| Crystal | Case | Theory | Remark | Stable charge with the Fermi level at the VBM of In0.5Ga0.5As [e] | Stable charge with the Fermi level at the CBM of In0.5Ga0.5As [e] |
|---|---|---|---|---|---|
| Ga-on-As substitution close to the interface of a pseudomorphic In₀.₅Ga₀.₅As layer on InP(001) | z = 3.8 Å into In₀.₅Ga₀.₅As, with z = 0 at interface 1, site surrounded by 2 Ga and 2 In nearest neighbours | HISS | one site in one model; shallow levels aren't counted | 1 | -1 |
| H-containing O vacancy near the interface of Al₂O₃ on an As-terminated In₀.₅Ga₀.₅As(001) surface | interface 1 (upper In₀.₅Ga₀.₅As(001), As-terminated, against Al₂O₃) + 1.8 Å into a-Al₂O₃ | TASK | one site in one model; shallow levels aren't counted | 1 | -1 |